formula; space group; system; functional; remark; M_tot per cell [μB]; highest spin moment of any atom [μB]
TlCl; Fm-3m, cubic; thallium-site magnesium (Mg_Tl), substituted fraction x = 1/16; RS-DDH; doubtful; 0.000; 0.000
NaTaN2; I-42d, tetragonal; neutral vacancy on the sodium sublattice (V_Na), 32-atom simulation cell; GGA-PBEsol; -; 0.999; 0.104